First-principles data

When the 193Ir Mössbauer spectrum of MgNiIr2 (C2/m) is calculated with DFT-r2SCAN, the Ir quadrupole splitting is 0.98 mm/s, the electric field gradient (EFG) Vzz at iridium nuclei is 6.13 ×10²¹ V/m² and the Ir quadrupolar asymmetry parameter ηQ is 0.49.
We ran DFT-r2SCAN on orthorhombic Ca8ZnIn2 (Immm, no. 71) and found that its electric field gradient (EFG) Vzz at zinc nuclei is 6.07 ×10²¹ V/m², its Zn quadrupolar asymmetry parameter ηQ is 0.01, its magnitude of CQ(Zn) is 17.9 MHz, its frequency of the uppermost Zn NQR line is 5.37 MHz, its electric field gradient (EFG) Vzz at indium nuclei is -6.24 ×10²¹ V/m² and its In quadrupolar asymmetry parameter ηQ is 0.55.
We ran DFT-r2SCAN on tetragonal Fe6GaSi (P4/mmm, no. 123) and found that its ε′(633 nm) is -0.13.
We ran DFT-r2SCAN on tetragonal NbPd6In (P4/mmm, no. 123) and found that its width of the photon-energy range with hyperbolic dispersion is 0.00 eV.
We ran DFT-r2SCAN on monoclinic Ni2IrZn (Cm, no. 8) and found that its electric field gradient (EFG) Vzz at iridium nuclei is -4.23 ×10²¹ V/m², its Ir quadrupolar asymmetry parameter ηQ is 0.28, its magnitude of CQ(Ir) is 83.5 MHz and its frequency of the uppermost Ir NQR line is 42.3 MHz.
When a F atom occupying an O lattice site (F_{O}) in monoclinic Mg2HfO4 (C2/m, no. 12) (4i site at (0.16, 0, 0.32), under the growth conditions most favorable for the defect) is calculated with r2SCAN with HSE06 band edges (remark: further charges may be stable), the formation energy with the Fermi level at midgap is -1.09 eV.
We ran r2SCAN + SOC on holes in stibnite Sb2S3 (Pnma) and found that its (PF/τ)_max (900 K) is 39 ×10¹⁰ W/(m K² s).
When orthorhombic La10ZnSi5 (Fmm2, no. 42) is calculated with DFT-r2SCAN, the electric field gradient (EFG) Vzz at zinc nuclei is 1.81 ×10²¹ V/m², the Zn quadrupolar asymmetry parameter ηQ is 0.84, the magnitude of CQ(Zn) is 5.34 MHz and the frequency of the uppermost Zn NQR line is 1.45 MHz.
When V8CrMn2 (C2/m) is calculated with r2SCAN + SOC, the orbital moment μL of Mn for b-axis magnetisation is 0.008 μ_B and the μ_orb of Mn (spins ∥ [−0.11 0 1]) is 0.009 μ_B.
When tetragonal Fr3MnBr5 (I4/mcm, no. 140) is calculated with r2SCAN + SOC, the orbital magnetic moment of manganese with spins along c is 0.013 μ_B and the orbital magnetic moment of manganese with spins along the a axis is 0.014 μ_B.
When orthorhombic LiBaPuS3 (Cmcm, no. 63) is calculated with r2SCAN shifted to the HSE06 gap, the energy at which direct absorption first reaches 10 per micrometre is 3.83 eV.
We ran DFT-r2SCAN on trigonal KNiIO6 (P312, no. 149) and found that its single-axis rms displacement u_rms (K, 0 K) is 0.061 Å, its single-axis rms displacement u_rms (Ni, 0 K) is 0.035 Å, its single-axis rms displacement u_rms (I, 0 K) is 0.030 Å and its single-axis rms displacement u_rms (O, 0 K) is 0.055 Å.
We ran r2SCAN+rVV10 on the trigonal Te (10-10)/trigonal GeO2 (10-11) interface and found that its interface separation energy is 0.21 J/m^2, its d_min (film–substrate) is 3.19 Å and its interface dipole barrier is -0.14 eV.
When tetragonal TiFeRhPt (I-4m2, no. 119) is calculated with DFT-r2SCAN, the electric field gradient (EFG) Vzz at platinum nuclei is 17.3 ×10²¹ V/m² and the Pt quadrupolar asymmetry parameter ηQ is 0.00.
We ran r2SCAN with HSE06 band edges on an As atom occupying an O lattice site (As_{O}) in rhombohedral Pb2ZrTiO6 (R3m, no. 160) (9b (0.18 0.82 0.8), allowed μi giving the lowest defect E_form) (remark: further charges may be stable) and found that its formation energy at the VBM for charge state +2 is 0.69 eV.
When positive charge carriers (holes) in trigonal SrAs2O6 (P-31m, no. 162) is calculated with HSE06 + SOC (remark: The holes are so heavy that they may hop rather than move in bands, which the calculation assumes), the Seebeck coefficient (1e+18 cm⁻³ doping, 300 K) is 828 μV K⁻¹, the Seebeck coefficient (1e+19 cm⁻³ doping, 300 K) is 630 μV K⁻¹, the Seebeck coefficient (1e+20 cm⁻³ doping, 300 K) is 432 μV K⁻¹ and the Seebeck coefficient (1e+21 cm⁻³ doping, 300 K) is 238 μV K⁻¹.
When an O vacancy (V_{O}) in rhombohedral La2MgNiO6 (R-3, no. 148) is calculated with DFT-HSE06 (remark: further charges may be stable), the (0/+) donor level above the valence band is 1.55 eV and the (0/+) donor level below the conduction band is 1.13 eV.
When a Ni atom occupying a Ta site (Ni_{Ta}) in amorphous O0.7143Ta0.2857 (site-averaged) is calculated with DFT-HSE06 (remark: this method missed its lab check; a learned potential made the glass), the vertical charge transition level above the VBM, charge -2 to -1 is 0.41 eV, the vertical (Franck–Condon) -2 → -1 transition level below the CBM is 4.44 eV, the vertical charge transition level above the VBM, charge -2 to -3 is 3.42 eV, the vertical (Franck–Condon) -2 → -3 transition level below the CBM is 1.46 eV, the vertical charge transition level above the VBM, charge -3 to -2 is 0.96 eV and the vertical (Franck–Condon) -3 → -2 transition level below the CBM is 3.92 eV.
We ran DFT-HSE06 on a N atom occupying a S lattice site (N_{S}) in PbFCl-type YSF and found that its (+/2+) double donor level above the valence band is 0.66 eV, its (+/2+) double donor level below the conduction band is 1.62 eV, its (-/+) transition level above the valence band is 0.97 eV and its (-/+) transition level below the conduction band is 1.32 eV.
We ran r2SCAN + SOC on monoclinic CrPd8Au2 (C2/m, no. 12) and found that its μ_orb of Cr (spins ∥ [−0.02 0 1]) is 0.036 μ_B and its orbital moment μL of Cr for b-axis magnetisation is 0.038 μ_B.
We ran DFT-r2SCAN on V2MoTe6 (C2/m) and found that its ΘCW is -102 K.
We ran DFT-r2SCAN on the 197Au Mössbauer spectrum of tetragonal NbAgAu2 (P4/mmm, no. 123) and found that its Au quadrupole splitting is -0.40 mm/s, its electric field gradient (EFG) Vzz at gold nuclei is -3.81 ×10²¹ V/m² and its Au quadrupolar asymmetry parameter ηQ is 0.00.
We ran DFT-r2SCAN on a neutral Tm vacancy (V_{Tm}) in orthorhombic KTm2Cu3Se5 (Cmcm, no. 63) (at the Tm-rich extreme) and found that its formation energy of the unrelaxed defect is 6.69 eV.
When Cs3NpS4 (Cmmm) is calculated with r2SCAN+rVV10 shifted to the HSE06 gap, the direct absorption coefficient at 589 nm is 13 per μm.
When the 197Au Mössbauer spectrum of monoclinic Y2Au2In3 (C2/m, no. 12) is calculated with DFT-r2SCAN, the Au quadrupole splitting is -1.04 mm/s, the electric field gradient (EFG) Vzz at gold nuclei is -8.72 ×10²¹ V/m² and the Au quadrupolar asymmetry parameter ηQ is 0.90.
When positive charge carriers (holes) in trigonal Mg4CdS5 (P3m1, no. 156) is calculated with HSE06 + SOC, the (PF/τ)_max (300 K) is 3.3 ×10¹⁰ W/(m K² s), the (PF/τ)_max (600 K) is 8.1 ×10¹⁰ W/(m K² s) and the (PF/τ)_max (900 K) is 14 ×10¹⁰ W/(m K² s).
We ran r2SCAN shifted to the HSE06 gap on monoclinic Rb2Cr2NpS6 (C2/m, no. 12) and found that its RI (λ = 589 nm, ⊥ ab plane) is 2.22, its refractive index at 589 nm for light polarized along a is 2.57 and its refractive index along the b axis at 589 nm is 2.58.
When a Cr atom occupying a W lattice site (Cr_{W}) in rhombohedral Y6WO12 (R-3, no. 148) (at the allowed chemical potentials that minimize its formation energy) is calculated with r2SCAN with HSE06 band edges (remark: further charges may be stable), the formation energy with the Fermi level at midgap is 1.25 eV.
When Hg (R-3m) is calculated with DFT-r2SCAN, the electric field gradient (EFG) Vzz at mercury nuclei is -6.74 ×10²¹ V/m², the Hg quadrupolar asymmetry parameter ηQ is 0.00, the magnitude of CQ(Hg) is 63.1 MHz and the frequency of the uppermost Hg NQR line is 31.6 MHz.
When the cubic PbS (100)/cubic CdS (100) interface is calculated with r2SCAN+rVV10 with HSE06 band edges (remark: this method missed its lab check), the conduction band lineup (PbS measured from CdS) is -0.31 eV.
We ran DFT-r2SCAN on rhombohedral Mg4Pd2PtAu (R-3m, no. 166) and found that its electric field gradient (EFG) Vzz at gold nuclei is 1.20 ×10²¹ V/m², its Au quadrupolar asymmetry parameter ηQ is 0.00, its magnitude of CQ(Au) is 15.9 MHz and its frequency of the uppermost Au NQR line is 7.93 MHz.
When tetragonal Cs2CrCl5 (P4/mmm, no. 123) is calculated with r2SCAN + SOC, the magnetic anisotropy energy density is -0.0036 MJ/m³ and the magneto-crystalline anisotropy energy E_MCA is -0.0058 meV per magnetic atom.